CdGeS$_2$ (I4/mcm)
functional: rev-vdW-DF2
computed VBM–CBM gap: 0.00 eV

Hf$_2$N$_2$O (I4/mmm)
functional: DFT-PBEsol
computed VBM–CBM gap: 1.84 eV

Na2CuClBr2 (P3m1), on the lattice of Ag2CuClBr2
functional: DFT-HSE06
computed VBM–CBM gap: 3.35 eV

inverse perovskite lithium barium hydride
functional: PBE+D4
computed VBM–CBM gap: 2.31 eV